DFT results

## wurtzite InAs, (10-10) surface, slab thickness = 7.5 Å
PBEsol results
ionization potential: 4.93 eV
observed: InAs (F-43m): ionisation energy 5.42 eV

## monoclinic MgCdZn2Te4 (Cm), (010) surface, slab thickness = 6.7 Å
PBE results
surface energy σ: 0.26 J m⁻²

## trigonal GeSi11 (P3m1), neutral germanium interstitial, supercell size: 36 atoms
HSE06 results
computed largest energy gap near the Fermi level: 0.337 eV
computed energy separation between the highest filled and lowest empty states: 0.337 eV

## monoclinic In2ScGaZn2O8 (Pm)
LDA results
remark: doubtful
directionally averaged hole effective mass (harmonic mean): 2.001 m₀

## TiHfCN (P4/mmm), (110) surface, 6.8 Å film
PBE results
work function φ: 3.09 eV

## B2 NiMn (Pm-3m)
PBEsol results
DOS near E_F (about ±0.2 eV): 0.764 states/eV per atom
average electron speed at the Fermi level: 3.536 10⁵ m/s
spin polarization ratio near the Fermi energy: -64.16 %
largest on-site spin moment: 3.428 μB

## trigonal TiNi3Al2 (P-3m1), (11-20) surface, slab thickness = 6.1 Å
PBEsol results
mean nearest-neighbour (NN) spacing: 2.443 Å
film thickness measured between the outermost atomic centers: 4.258 Å
closest atom–atom distance: 2.395 Å

## Ba2PbTi3O9 (P3m1)
HSE03 results
computed band gap E_g: 3.61 eV